Calculated properties

## gaseous GaCl3(SMe2), name: trichloro(dimethyl sulfide)gallium
G0W0@ωB97X-D3(BJ)//ωB97X-D3(BJ) results
remark: not checked against measurements
binding energy of occupied level 8 (counted from the highest, with levels of like energy grouped): 14.3 eV
binding energy of occupied level 9 (counted from the highest, with levels of like energy grouped): 15.4 eV
binding energy of occupied level 10 (counted from the highest, with levels of like energy grouped): 15.7 eV
binding energy of occupied level 11 (counted from the highest, with levels of like energy grouped): 16.1 eV
binding energy of occupied level 12 (counted from the highest, with levels of like energy grouped): 16.8 eV
binding energy of occupied level 13 (counted from the highest, with levels of like energy grouped): 21.2 eV

## gaseous AlMe2F, name: fluorodimethylaluminium
G0W0@ωB97X-D3(BJ)//ωB97X-D3(BJ) results
remark: not checked against measurements
binding energy of occupied level 8 (counted from the highest, with levels of like energy grouped): 16.1 eV
binding energy of occupied level 9 (counted from the highest, with levels of like energy grouped): 22.3 eV
binding energy of occupied level 10 (counted from the highest, with levels of like energy grouped): 35.6 eV

## gaseous Mg(NHMe)(NEtMe), name: (ethylmethylamido)(methylamido)magnesium
G0W0@ωB97X-D3(BJ)//ωB97X-D3(BJ) results
remark: not checked against measurements
binding energy of occupied level 8 (counted from the highest, with levels of like energy grouped): 14.2 eV
binding energy of occupied level 9 (counted from the highest, with levels of like energy grouped): 14.8 eV
binding energy of occupied level 10 (counted from the highest, with levels of like energy grouped): 15.4 eV
binding energy of occupied level 11 (counted from the highest, with levels of like energy grouped): 15.8 eV
binding energy of occupied level 12 (counted from the highest, with levels of like energy grouped): 19.1 eV
binding energy of occupied level 13 (counted from the highest, with levels of like energy grouped): 20.8 eV

## gaseous SbHBr2, name: dibromohydridoantimony
G0W0@ωB97X-D3(BJ)//ωB97X-D3(BJ) results
remark: not checked against measurements
binding energy of occupied level 8 (counted from the highest, with levels of like energy grouped): 24.0 eV
binding energy of occupied level 9 (counted from the highest, with levels of like energy grouped): 24.5 eV

## gaseous TeEt2, name: diethyltellurium
G0W0@ωB97X-D3(BJ)//ωB97X-D3(BJ) results
remark: not checked against measurements
binding energy of occupied level 8 (counted from the highest, with levels of like energy grouped): 15.9 eV
binding energy of occupied level 9 (counted from the highest, with levels of like energy grouped): 17.8 eV
binding energy of occupied level 10 (counted from the highest, with levels of like energy grouped): 20.5 eV
binding energy of occupied level 11 (counted from the highest, with levels of like energy grouped): 20.9 eV
binding energy of occupied level 12 (counted from the highest, with levels of like energy grouped): 24.1 eV
binding energy of occupied level 13 (counted from the highest, with levels of like energy grouped): 24.6 eV

## gaseous AlMeF2, name: difluoro(methyl)aluminium
G0W0@ωB97X-D3(BJ)//ωB97X-D3(BJ) results
remark: not checked against measurements
binding energy of occupied level 8 (counted from the highest, with levels of like energy grouped): 22.9 eV
binding energy of occupied level 9 (counted from the highest, with levels of like energy grouped): 36.3 eV

## gaseous Zn(OH)2, name: dihydroxozinc
G0W0@ωB97X-D3(BJ)//ωB97X-D3(BJ) results
remark: not checked against measurements
binding energy of occupied level 8 (counted from the highest, with levels of like energy grouped): 30.1 eV

## gaseous SnMe3(Me-amd), name: (N,N'-dimethylacetamidinato)trimethyltin
G0W0@ωB97X-D3(BJ)//ωB97X-D3(BJ) results
remark: not checked against measurements
binding energy of occupied level 8 (counted from the highest, with levels of like energy grouped): 13.5 eV
binding energy of occupied level 9 (counted from the highest, with levels of like energy grouped): 13.7 eV
binding energy of occupied level 10 (counted from the highest, with levels of like energy grouped): 13.8 eV
binding energy of occupied level 11 (counted from the highest, with levels of like energy grouped): 13.9 eV
binding energy of occupied level 12 (counted from the highest, with levels of like energy grouped): 14.3 eV
binding energy of occupied level 13 (counted from the highest, with levels of like energy grouped): 14.6 eV

## gaseous SeMe(SiH3), name: methyl(silyl)selenium
G0W0@ωB97X-D3(BJ)//ωB97X-D3(BJ) results
remark: not checked against measurements
binding energy of occupied level 8 (counted from the highest, with levels of like energy grouped): 20.7 eV
binding energy of occupied level 9 (counted from the highest, with levels of like energy grouped): 23.9 eV

## gaseous SbMe2(NHMe), name: dimethyl(methylamido)antimony
G0W0@ωB97X-D3(BJ)//ωB97X-D3(BJ) results
remark: not checked against measurements
binding energy of occupied level 8 (counted from the highest, with levels of like energy grouped): 14.4 eV
binding energy of occupied level 9 (counted from the highest, with levels of like energy grouped): 14.8 eV
binding energy of occupied level 10 (counted from the highest, with levels of like energy grouped): 15.6 eV
binding energy of occupied level 11 (counted from the highest, with levels of like energy grouped): 17.0 eV
binding energy of occupied level 12 (counted from the highest, with levels of like energy grouped): 21.4 eV
binding energy of occupied level 13 (counted from the highest, with levels of like energy grouped): 21.9 eV

## gaseous SnMe2Br2, name: dibromodimethyltin
G0W0@ωB97X-D3(BJ)//ωB97X-D3(BJ) results
remark: not checked against measurements
binding energy of occupied level 8 (counted from the highest, with levels of like energy grouped): 22.9 eV
binding energy of occupied level 9 (counted from the highest, with levels of like energy grouped): 23.5 eV
binding energy of occupied level 10 (counted from the highest, with levels of like energy grouped): 24.1 eV

## gaseous Sn(CH2Ph)Cl3, name: (benzyl)trichlorotin
G0W0@ωB97X-D3(BJ)//ωB97X-D3(BJ) results
remark: not checked against measurements
binding energy of occupied level 8 (counted from the highest, with levels of like energy grouped): 13.5 eV
binding energy of occupied level 9 (counted from the highest, with levels of like energy grouped): 13.7 eV
binding energy of occupied level 10 (counted from the highest, with levels of like energy grouped): 14.5 eV
binding energy of occupied level 11 (counted from the highest, with levels of like energy grouped): 14.8 eV
binding energy of occupied level 12 (counted from the highest, with levels of like energy grouped): 16.0 eV
binding energy of occupied level 13 (counted from the highest, with levels of like energy grouped): 16.8 eV